non-crystalline TiO₂–ZrO₂ (68 mol% TiO₂, 32 mol% ZrO₂) | r2SCAN+rVV10 (remark: a learned potential made the glass; this method failed its lab check; its conductivities tend to be low) | Allen-Feldman thermal conductivity (600 K): 1.31 W/(m K)
non-crystalline (TiO₂)₀.₇₄₃(Nb₂O₅)₀.₁₃₈(La₂O₃)₀.₀₆(ZrO₂)₀.₀₆ | r2SCAN+rVV10 (remark: a learned potential made the glass; this method failed its lab check; its conductivities tend to be low) | Allen-Feldman thermal conductivity (100 K): 0.465 W/(m K) | Allen-Feldman thermal conductivity (150 K): 0.666 W/(m K) | Allen-Feldman thermal conductivity (200 K): 0.812 W/(m K) | Allen-Feldman thermal conductivity (250 K): 0.917 W/(m K) | Allen-Feldman thermal conductivity (400 K): 1.09 W/(m K) | Allen-Feldman thermal conductivity (500 K): 1.14 W/(m K)